Simulation summary

W substituting for Zr in MgZr2As2 (P4/mbm) (1 in 12) was studied in PBEsol, where its ΔE_sub equals 3.12 eV.
A Bi_Sn center (4-fold site) in La₂Rh₄GaSn₃ (C222) (1 of 9 replaced) was studied in optB88-vdW, where its near-Fermi-level density of states (DOS, window half-width ≈ 0.4 eV) equals 0.690 states/eV per atom.
Within PBEsol+DMFT, Mn₆BGe₂ (P31m) is found to have a long-time d-shell moment in the paramagnet (maximum over sites) of 2.874 μB and a max. d-shell μ_inst of 3.197 μB.
A Vac_Tc[0] center in CsTcCl₆ (R-3m) (32-atom supercell, referenced to the pure elements) was studied in HSE06 (remark: doubtful: it includes the strain energy of another functional's geometry), where its defect formation energy equals 9.60 eV.
A Na_Zr center in ZrB₂ (P-3m1) (1 of 18 replaced) was studied in PBEsol, where its ΔE_sub equals 4.96 eV.
Within PBEsol, a Zn_Pd center in Pd₂AgSn (P4/mmm) (1 of 16 replaced) is found to have a cell length a of 4.185 Å, a c of 3.746 Å, an average nearest-neighbor distance at the 12-coordinate dopant site of 2.845 Å and a change in average atomic volume of 0.384 %.
Within B3PW91, Cd₂Mg₃ZnS₆ (Pm) (remark: doubtful: it includes the strain energy of another functional's geometry) is found to have an E_mix (ref. CdZn₂S₃ and CdMg₂S₃, both R3m) of 2.655 meV/atom.
Within HSEsol, a scheelite-type RbO₄I(0 0 1) slab (9.7-Å-thick slab) is found to have a CBM depth below vacuum of 4.25 eV.
Cs₂CaCl₂I₂ (I4/mmm) was studied in PBEsol (remark: doubtful), where its hole effective mass (harmonic mean over directions) equals 1.122 mₑ.
a Sc₂InN₃(0 0 1) slab (Cmcm) (4.5-Å-thick slab) was studied in LDA, where its calculated electronic band gap equals 1.54 eV.
ordered HgSe₀.₂₅S₀.₂₅Te₀.₅ (C2) was studied in MACE-MPA-0 (machine-learned potential), where its E_mix (ref. Hg₂SeTe and Hg₂STe, both I-42d) equals -0.631 meV/atom.
a Ba₆PtS₅(0 1 0) slab (C2/m) (20.1-Å-thick slab) was studied in PBEsol, where its CBM depth below vacuum equals 2.21 eV.